DFT results

formula	case	functional	remark	core-level F 1s binding energy (from the vacuum level of the adsorbate-free surface, calibrated to one measured line) [eV]
hydroxylated (-111) surface of monoclinic HfO2 with 2.3 terminal and 2.3 bridging OH groups per nm²	F atom (bonded to N; one of 3 alike) of intact adsorbed NF3, coverage 0.76 per nm²	r2SCAN ΔSCF on r2SCAN+rVV10 geometries	its lab check passed, but had no case like this; at best metastable, as a reacted form is lower; less sure, as electrons probably drifted into a level that the hole pulls down	693.54
amorphous Al2O3 with 7.2 OH groups/nm²	F atom (bonded to Cl; one of 2 alike) of intact adsorbed ClF3, coverage 0.90 per nm²	HSE06 ΔSCF on r2SCAN+rVV10 geometries	its lab check passed, but had no case like this; one small patch, and a learned potential made the glass; the surface is metastable, as it has a lower form; at best metastable, as a reacted form is lower; less sure, as electrons probably drifted into a level that the hole pulls down	690.90